Computed values

## YScInN<sub>3</sub> (Imm2, orthorhombic), +1.5% strain along the [001] axis, no transverse cell relaxation
MS2 results
conduction-band effective mass: 0.41 m₀

## PbTa<sub>2</sub>O<sub>6</sub> (P4/mmm, tetragonal)
r2SCAN results
shear modulus (VRH average): 95.53 GPa
E<sub>Hill</sub>: 250.4 GPa
elastic constant C<sub>11</sub>: 445.1 GPa
elastic constant C<sub>12</sub>: 81.90 GPa
elastic constant C<sub>13</sub>: 133.1 GPa

## MnAg<sub>2</sub>Sn (Fm-3m, cubic)
r2SCAN results
maximum local spin moment: 4.180 Bohr magnetons

## RbBeAs (P6<sub>3</sub>/mmc, hexagonal)
PBEsol results
lowest zone-centre optic mode frequency (negative when imaginary): 56.92 cm⁻¹